| Formula | Space group | Method | Result |
|---|---|---|---|
| La2CF | R3m | r²SCAN | density of electronic states at ε_F 0.46 per eV per atom |
| BiCu2AlSe4 | I-42m | r2SCAN+rVV10 | ΔE_f -0.4 eV atom⁻¹ |
| Mg2Rh | Cmcm | r²SCAN | absorption cross section per unit volume of a small sphere in water from 400 to 700 nm 21 μm²/μm³; absorption cross section per unit volume of a small sphere in water from 700 to 1350 nm 4.7 μm²/μm³ |
| Ca2Ag4InSn3 | P-4m2 | r²SCAN | interband contribution to ε_2 at 0.5 eV 66; interband contribution to ε_2 at 0.75 eV 40; interband contribution to ε_2 at 1 eV 26; interband contribution to ε_2 at 1.25 eV 15; interband contribution to ε_2 at 1.5 eV 17; interband contribution to ε_2 at 2 eV 9.2 |
| Ni14CuSn | Amm2 | r²SCAN | nickel 3d occupation number per atom 8.8; DOS-weighted average of E − E_F over occupied Ni 3d states -2.19 eV; copper 3d occupation number per atom 9.7; DOS-weighted average of E − E_F over occupied Cu 3d states -3.35 eV; tin 5s occupation number per atom 1.4; DOS-weighted average of E − E_F over occupied Sn 5s states -9.18 eV |
| LiTlIn2I4 | P2/m | r2SCAN+rVV10 | hole mass along the b-axis 0.24 m0; m* of holes at 2° from the c-axis 0.30 m0; hole effective mass at 2° from the normal to the bc plane 0.37 m0 |
| LiGdO2 | P2_1/c | r²SCAN | ΔE_f -3.1 eV atom⁻¹ |
| BiScS2 | P3m1 | r2SCAN+rVV10 | magnitude of C_Q(Sc) 2.56 MHz; maximum scandium nuclear quadrupole resonance (NQR) frequency 0.549 MHz |
| ZrVIr | Amm2 | r²SCAN | zirconium 4d occupation number per atom 3.1; DOS-weighted average of E − E_F over occupied Zr 4d states -2.15 eV; vanadium 3d occupation number per atom 3.9; DOS-weighted average of E − E_F over occupied V 3d states -1.60 eV; iridium 5d occupation number per atom 7.9; DOS-weighted average of E − E_F over occupied Ir 5d states -3.58 eV |
| Sr4Pt2Ga3 | C2/m | r²SCAN | absorption cross section per unit volume of a small sphere in water from 400 to 700 nm 31 μm²/μm³; absorption cross section per unit volume of a small sphere in water from 700 to 1350 nm 5.8 μm²/μm³ |
| Mg6Zn5Ga | Cmmm | r²SCAN | avg. Bader charge (Mg) 1.54 e; avg. Bader charge (Zn) -1.51 e; avg. Bader charge (Ga) -1.73 e |
| BaCaPd2Al4 | Amm2 | r²SCAN | atomic volume 23 Å3/atom |